crystal & space group & functional & result \\
\hline
CoZnTe2 & P-3m1 & DFT (PBEsol) & stiffness matrix element C13 68.56 GPa; stiffness matrix element C33 121.2 GPa; stiffness matrix element C44 39.36 GPa; polycrystalline Poisson's ratio ν (Hill average) 0.343; polycrystalline longitudinal sound velocity 4.040 km/s; speed of sound (shear waves, polycrystal) 1.974 km/s \\
TiSn$_3$S$_8$ & #166 & DFT (PBE) & stiffness matrix element C13 20.38 GPa; stiffness matrix element C33 84.44 GPa; stiffness matrix element C44 23.68 GPa \\
ZrTaB$_2$ & #166 & DFT (PBE) & stiffness matrix element C13 144.2 GPa; stiffness matrix element C33 323.3 GPa; stiffness matrix element C44 160.6 GPa; polycrystalline Poisson's ratio ν (Hill average) 0.250; polycrystalline longitudinal sound velocity 6.314 km/s; speed of sound (shear waves, polycrystal) 3.646 km/s \\
ZnSiN$_2$ & #156 & DFT (PBEsol) & stiffness matrix element C13 90.84 GPa; stiffness matrix element C33 401.6 GPa; stiffness matrix element C44 73.02 GPa \\
Ti$_2$PtNiGe$_2$ & #160 & DFT (PBEsol) & stiffness matrix element C13 105.3 GPa; stiffness matrix element C33 286.5 GPa; stiffness matrix element C44 70.35 GPa; polycrystalline Poisson's ratio ν (Hill average) 0.304; polycrystalline longitudinal sound velocity 5.514 km/s; speed of sound (shear waves, polycrystal) 2.924 km/s \\
HfMoN2 & P-6m2 & DFT (PBEsol) & stiffness matrix element C13 174.2 GPa; stiffness matrix element C33 669.5 GPa; stiffness matrix element C44 194.4 GPa; polycrystalline Poisson's ratio ν (Hill average) 0.241; polycrystalline longitudinal sound velocity 7.010 km/s; speed of sound (shear waves, polycrystal) 4.092 km/s \\
Fe$_2$CoNi & #123 & DFT (PBEsol) & stiffness matrix element C13 182.7 GPa; stiffness matrix element C33 256.1 GPa; stiffness matrix element C44 139.4 GPa; maximum spin magnetic moment on a single atom 2.510 μB; polycrystalline Poisson's ratio ν (Hill average) 0.323 \\
Al$_3$PAs$_2$ & #156 & r2SCAN meta-GGA & stiffness matrix element C13 39.76 GPa; stiffness matrix element C33 162.1 GPa; stiffness matrix element C44 41.54 GPa; polycrystalline Poisson's ratio ν (Hill average) 0.255; theoretical Vickers hardness (H$_v$, empirical model) 7.113 GPa; polycrystalline longitudinal sound velocity 6.609 km/s \\